First-principles data

With r2SCAN meta-GGA, we obtain for the (101) AlZn2Ag surface (Pmm2) an adsorption energy of whole NH3 in r2SCAN of -0.81 eV.